Calculated properties

With binary-encounter-Bethe (BEB) theory on Hartree-Fock orbitals with an ωB97M-V threshold, we obtain for gaseous InH2Ph (name: dihydrido(phenyl)indium) (remark: not checked against measurements) a maximum total electron-impact ionization cross section of 17.3 Å² and an electron energy at the ionization cross section maximum of 73 eV. With r²SCAN ΔSCF on r²SCAN+rVV10 geometries, we obtain for an N atom (in N2O; bonded to N, and to C of the surface) of reacted N2O (turned into CH3N2O (with CH3 from the slab, on Si)) on α-cristobalite SiO2(101) with 4.9 Si-CH3 per nm² (coverage 0.61 per nm²) (remark: not checked against measurements; other products may be lower) a N 1s XPS shift, initial-state part (ref. N bonded to N in N2O gas) of -0.76 eV. Calculations on a Ga atom (bonded to 4 O; 3.90 Å from the defect) at interstitial H (charge -1; as a hydroxyl; nearest metals Zn at 2.6 Å, Zn at 2.7 Å, In at 2.7 Å, In at 2.9 Å and Zn at 3.4 Å) in am-InGaZnO4 with LAK on r²SCAN geometries (remark: such values missed their lab check; a learned potential made the glass; it may ionize in a larger cell; metals trap two of the electrons, and in HSE06 such forms are almost never as stable as charge +1) yield a nuclear quadrupole coupling constant C_Q of ⁷¹Ga of -12.1 MHz. Calculations on adsorbed AlI2 on Mo(111) with rev-vdW-DF2 (remark: this method missed its lab check) yield a formation energy E_f with respect to solid aluminum and gaseous HI and H2 of -5.32 eV.